Calculated properties

DFT-LDA predicts that Sn3Ge5Si4C4 (space group Cm) (remark: doubtful: it includes the strain energy of another functional's geometry) has a Ge2SiC–Sn2SiC mixing energy (Pmn21 endmembers as reference) of -10.39 meV/atom.

LAK gives Sn7GeSi4C4 (space group Cm) (remark: doubtful: it includes the strain energy of another functional's geometry) a Ge2SiC–Sn2SiC mixing energy (Pmn21 endmembers as reference) of -1.997 meV/atom.